Task: estimate the r2SCAN+rVV10 result for AlN (wurtzite), Mg content 8.33% and Hf content 8.33% of cation sites ((0001) film, -2% biaxial strain, one Al₄₀Mg₄Hf₄N₄₈ SQS).
Answer: density 4.180 g/cm3, effective polar phonon frequency normal to the c axis 670 cm-1 and effective frequency of polar phonons polarized along c 581 cm-1

Q: What does dielectric-dependent range-separated hybrid r2SCAN give for Hf adsorbed on free-standing monolayer 1T-HfSe₂ (remark: depends on the cell's size; such values missed their lab check)?
A: The trap level Et − Ev (−/2−) is 1.87 eV, the trap depth Ec − Et (−/2−) is 0.19 eV and the ε(-1/-2) − E_vac is -4.63 eV.

Task: estimate the r2SCAN result for a Ga atom (bonded to 4 O and 1 H; to 4 O without the defect; 1.86 Å from the defect) at interstitial H (charge -1; as H on metal; nearest metals Ga at 1.6 Å, Ga at 1.9 Å, Ga at 2.6 Å, Zn at 2.7 Å and Zn at 3.2 Å) in amorphous gallium-zinc oxide (2:1 Ga:Zn) (remark: not checked against measurements; a learned potential made the glass; usually not the lowest form at this charge; without the cell's charged background, about 0.2 eV higher per unit of positive charge; with the core hole its sign may differ).
Answer: initial-state Ga 1s core-level binding energy shift relative to the Ga average in the defect-free film 0.46 eV and initial-state contribution to the Ga 1s binding energy shift, referenced to the same atom with no defect present 0.43 eV

Q: What does r2SCAN+rVV10 give for a Cl atom (in Cl3Hf; bonded to Hf, and to Sn of the surface; one of 2 alike) of the adsorbed product of the step HfCl4 → HfCl3* + Cl* on clean rutile SnO₂(110) (coverage 0.78 × 10¹⁴ cm⁻²) (remark: the product may have lower forms)?
A: The bonded Cl–Hf distance is 2.54 Å, the Cl–Sn bond length to the surface is 2.56 Å and the height above the topmost non-hydrogen atom of the adsorbate-free surface is 1.1 Å.

Q: What does PBEsol + Boltzmann transport with electron-phonon scattering give for beta-ZrSi in Cmcm (lattice parameters ordered b > a > c) (remark: the same calculation in r2SCAN missed its lab check on Hall coefficients for a constant mean free path)?
A: The ordinary low-field Hall coefficient RH for B ∥ a at 295 K (negative for electrons) is -10.4 ×10⁻¹⁰ m³/C, the ordinary low-field Hall coefficient RH for B ∥ b at 295 K (negative for electrons) is 1.74 ×10⁻¹⁰ m³/C, the weak-field ordinary Hall constant at 295 K for a c-axis field (positive if hole-like) is -17.1 ×10⁻¹⁰ m³/C, the orientation-averaged normal Hall coefficient at 295 K (low field, negative for n-type conduction) is -8.56 ×10⁻¹⁰ m³/C and the phonon-limited Hall mobility at 295 K from direction-averaged transport coefficients is 73 cm²/(V s).

Q: What does harmonic transition-state theory on RPBE//rev-vdW-DF2 give for the elementary step Al(CH₃CH(CH₂)CH₃)2* + Ti(CH₃)Cl₃* → Al(CH₃CH(CH₂)CH₃)2Cl* + Ti(CH₃)Cl₂* on γ-TiAl(110) with Al termination (remark: only an estimate, as no saddle converged)?
A: The log10 of the forward rate coefficient in s⁻¹ per surface site at 200 °C, for unit coverages of the reactants is 7.1, the log10 of the forward rate coefficient in s⁻¹ per surface site at 300 °C, for unit coverages of the reactants is 8.2 and the log10 of the forward rate coefficient in s⁻¹ per surface site at 400 °C, for unit coverages of the reactants is 8.9.

Q: What does r2SCAN on HSE06 geometries give for the Fe interstitial (Feᵢ) in alpha-Al₂O₃ in R3̄c (charge +3, spin 1/2, about Ci symmetry, nucleus: O with 1 Fe at 1.88 Å and 4 Al at 1.91 to 2.15 Å, 1.88 Å from the atom with the most spin, mean of 2 alike) (remark: in a test radical the isotropic part was over 25% off the all-electron value)?
A: The ¹⁷O A_iso is -0.39 MHz and the b(¹⁷O) in A∥ = a + 2b is -3.92 MHz.

Task: estimate the a collision-limit estimate on ωB97M-V//PBE0-D3(BJ) result for the gas-phase reaction Zr(NMe2)3(NEtMe) → Zr(NMe2)3 + NEtMe (remark: not checked against measurements).
Answer: log10 k∞ (s⁻¹), upper bound, 200 °C -21.2, log10 k∞ (s⁻¹), upper bound, 300 °C -14.0 and log10 k∞ (s⁻¹), upper bound, 400 °C -9.0

Task: estimate the PBEsol result for monoclinic (P21/c) Hf0.5Zr0.5O2 with Mg on 3.12% of the cation sites and compensating vacancies on 1.56% of the O sites (clamped to the polar phase's (111) plane at 0% biaxial strain, in its own lowest orientation, one quasi-random Zr16Hf15MgO63 cell) (remark: not checked against measurements; the monoclinic phase is strongly distorted).
Answer: mean static k value at fixed strain 26.2, εr,⊥ (static, clamped), long axis ~55° and twofold axis ~55° to the film's normal, normal within its acute angle 22.3, ⟨ε∞⟩ 5.05, minimum principal value of the static relative permittivity tensor at fixed strain 17.2, ε2^S (static, ε1^S ≤ ε2^S ≤ ε3^S, principal values) 23.9 and maximum principal value of the clamped static dielectric tensor (constant strain) 37.5

Q: What does harmonic transition-state theory on rev-vdW-DF2 give for the reaction SiFI3* → SiFI2* + I* on Si-terminated hexagonal MoSi2(10-11) (remark: this method missed its lab check on barriers; an adsorbate has partly split; the surface itself rearranges)?
A: The log10 of the reverse rate constant in s⁻¹ at 300 °C, per site at unit coverages is -4.8.

Q: What does r2SCAN+rVV10//rev-vdW-DF2 give for HI adspecies on the Si termination of NiSi₂(111) (remark: the same calculation in rev-vdW-DF2 missed its lab check on binding energies; some starts fell apart, so it may be short-lived)?
A: The harmonic ΔG_ads at 200 °C, 10 Pa is 0.77 eV, the harmonic ΔG_ads at 300 °C, 10 Pa is 0.98 eV and the harmonic ΔG_ads at 400 °C, 10 Pa is 1.19 eV.

Task: estimate the DD-PBE0 on r2SCAN geometries result for an extra Zn atom in porous organosilicate glass (SiCOH) with two methyl groups to three Si (charge +2, Fermi level at mid-gap, mean over cells' lowest sites) (remark: not checked against measurements; the glass is a bond-switching model).
Answer: solution energy referenced to the isolated Zn atom 0.50 eV